Calculated properties

monolayer MoS2 with 1.4 H per nm² added, recoil ejection of SH from the surface, kick along the outward normal to the group SH as a whole, which has 3 S-Mo bonds to the surface and whose S lies 1.06 Å below the highest atom, 1.40 nm² cell at 0 K, one trajectory after a recoil of 3.371 eV by r2SCAN molecular dynamics → force pulling the SH back (at 13.64 fs) 2.20 eV/Å, force pulling the SH back (at 26.84 fs) 1.69 eV/Å, force pulling the SH back (at 46.64 fs) 1.12 eV/Å, force pulling the SH back (at 71.46 fs) 0.59 eV/Å, force pulling the SH back (at 106.66 fs) 0.25 eV/Å